Computed values

formula  case  functional  remark  result
an interstitial O2 molecule in amorphous In-Ga-Zn oxide (In:Ga:Zn = 2:1:3)  mean over sites beside voids, Fermi level at the conduction band minimum, against O2 gas  r2SCAN meta-GGA  a learned potential made the glass; not checked against measurements, and a related check on crystals missed; without dispersion  formation energy (charge 0) 1.10 eV; formation energy (charge -1) 0.66 eV; formation energy (charge -2) 0.22 eV
Ru(CH2C(CH)CH2)(CO)3 adsorbed on Ru(10-11)  -  r2SCAN+rVV10//rev-vdW-DF2  the same calculation in rev-vdW-DF2 missed its lab check  formation energy (against Ru(s), CH4(g), H2O(g) and H2(g)) 6.58 eV
single Cl-for-O substitution in an amorphous InGaZnO4 model obtained by cooling at 270 K ps⁻¹  O site originally coordinated by two Ga (1.90, 2.04 Å) and two In (2.12, 2.30 Å), Fermi level at the CBM, relative to ½Cl2 and ½O2  HSE06 (relaxed in HSE06)  a learned potential made the glass; not checked against measurements; one site in one model  formation energy (charge -1) 3.77 eV
substitutional F at the O site in a-InGaZnO with In:Ga:Zn = 4:1:1  where the host O had bonds of 1.98 Å to Ga and 2.11, 2.23 and 2.43 Å to In, Fermi level at the bottom of the conduction band, with respect to 1/2 F2 and 1/2 O2  r2SCAN meta-GGA  a learned potential made the glass; not checked against measurements; one site in one model; in a larger cell the conduction band may take its electrons; includes a lasting rearrangement of the glass  formation energy (charge -1) 0.66 eV
near-interfacial H_i defect in the SiO2-on-Si(001) structure (model #2)  5.3 Å into the amorphous SiO2 from interface 1, bonded to 1 O at charge +1, bonded to 1 Si at charge -1, Fermi level at the VBM of Si, against H2 molecules  r2SCAN meta-GGA  one site in one model; its depth differs with its charge; not checked against measurements  formation energy (charge -1) 2.33 eV
interstitial F in a non-crystalline In-Ga-Zn mixed oxide (In:Ga:Zn = 3:1:1 by moles of metal)  at a site where it rests at charge -1 as a fluoride ion, with F bonded to Ga at 1.95 Å, Zn at 2.12 Å, In at 2.25 Å, Fermi level at the conduction band minimum, against ½F2  DD-PBE0  a learned potential made the glass; not checked against measurements; one site in one model; includes a lasting rearrangement of the glass  formation energy (charge -1) -3.26 eV
SiClF2 on the Ru/Si-terminated CsCl-type RuSi(110) surface  -  r2SCAN+rVV10//rev-vdW-DF2  the same calculation in rev-vdW-DF2 missed its lab check  formation energy (against HF(g), SiH4(g), HCl(g) and H2(g)) -4.97 eV
F dopant at the O site of amorphous Ga-Zn-O with cation ratio Ga:Zn = 1:2  site: O, original coordination: 2 Ga (1.86, 1.87 Å) + 1 Zn (2.00 Å), Fermi level: CBM, reference states: ½F2 and ½O2  HISS  a learned potential made the glass; not checked against measurements; one site in one model  formation energy (charge +1) 0.23 eV